Calculated properties

1. gas-phase dissociative ionization e⁻ + ScPhCl2 → ScCl2 + Ph⁺ + 2 e⁻: ωB97M-V//ωB97X-D3(BJ) (remark: not checked against measurements; unsure, as CCSD(T) disagrees) thermochemical threshold energy at 0 K 11.51 eV
2. gas-phase formation of V(C₂H₅)Cl₃ and Al(C₂H₅)₂Cl from VCl₄ and Al(C₂H₅)₃ via ligand exchange: ωB97X-D3(BJ) transition-state entropy at 298 K and 1 bar (relative to the separated reactants, doublet path) -180.0 J/(mol K), zero-point contribution to the transition-state enthalpy (relative to the separated reactants, doublet path) 5.8 kJ/mol
3. cubic scandium trialuminide [No. 221], randomly placed In atoms on Al sites, 25.0 per 100 lattice sites, or 33% of the Al sites: LDA on PBEsol geometries density of states at the Fermi level 0.38 states/(eV atom)
4. OH-terminated α-cristobalite SiO₂(101) bearing 4.9 single Si–OH groups per square nanometer, Zn atom (in C6H18SbSi2Zn; bonded to Sb, and to O of the surface) of the adsorbed product of the step O-ZnCl* + Sb(SiMe3)3 → O-Zn(Sb(SiMe3)2)* + SiMe3Cl (earlier: ZnCl2 binds at O-H and loses Cl as HCl), coverage 0.61 per nm²: r2SCAN ΔSCF on r2SCAN+rVV10 geometries (remark: not checked against measurements; the product may have lower forms; less sure, as electrons probably drifted into a level that the hole pulls down) core-level Zn 2p3/2 binding-energy shift (relative to Zn bonded to 2 Cl in gaseous ZnCl2) -2.86 eV, final-state (screening) part of the Zn 2p3/2 shift (relative to Zn bonded to 2 Cl in gaseous ZnCl2) -1.50 eV